Computed values

MoCl<sub>5</sub>* → MoCl<sub>4</sub>* + Cl* on Mo(110) precovered with 23.2 B/nm² (simulation cell of 1.12 nm² in the surface plane) was studied in rev-vdW-DF2 (remark: the saddle is mainly another motion than the bond's breaking; further bonds break past the saddle), where its length of the breaking Mo-Cl bond in the transition state equals 2.28 Å, its rigid-slab imaginary frequency at the first-order saddle point, given as a positive number equals 36 1/cm, its Bader charge on the adsorbate in the transition state (net) equals -0.45 e and its E<sub>ZPE</sub>(TS) − E<sub>ZPE</sub>(IS) equals -0.01 eV.